RPBE//rev-vdW-DF2 gives the transfer of one hydrogen atom from CH3CH(CH3)OH* to the surface, leaving CH3CH(CH3)O*, on Rh(111) initially covered with 1.9 Cp rings/nm² (in-plane cell area 1.57 nm²) (remark: the reactant is unbound in this method, so this means little) an activation barrier from the adsorbed reactant of 0.88 eV.
rev-vdW-DF2 gives the reaction Ta((CH3)3CN)(N(CH3)2)(NH3)* → Ta((CH3)3CN)(N(CH3)2)(NH2)* + H* on N-terminated ε-TaN(10-11) (remark: this method missed its lab check) an activation barrier from the adsorbed reactant of 0.55 eV.
RPBE//rev-vdW-DF2 gives MoO2Cl2(a) → MoOCl2(a) + O(a) on Si-terminated Mo3Si(110) predosed to a coverage of 14.8 H atoms/nm² (in-plane cell area 1.35 nm²) (remark: the layer rearranges into a higher form than its reference, and a lower one may exist; an adsorbed state may be short-lived; a lower path, on which other bonds change too, may exist) an activation barrier from the adsorbed reactant of 0.87 eV.
optB88-vdW//rev-vdW-DF2 gives Co(CH2CHCH2)(CO)3* → Co(CO)3* + CH2CHCH2* on Cl-precovered, Si-terminated CoSi2(111) (8.1 Cl/nm²) (in-plane cell area 1.49 nm²) (remark: the same calculation in rev-vdW-DF2 missed its lab check on clean surfaces' barriers; the surface itself rearranges; a lower path may have been missed) an activation barrier from the adsorbed reactant of 2.22 eV and an energy of the transition state relative to the gas-phase reactant of 1.63 eV.